Computed values

formula	space group	functional	wavenumber of the lowest-lying optical phonon at the Brillouin zone centre (negative if imaginary) [cm⁻¹]
In3RhSc3Sn2	No. 189	GGA-PBEsol	71.55
CaPdPtGe2	I-4m2	GGA-PBEsol	57.16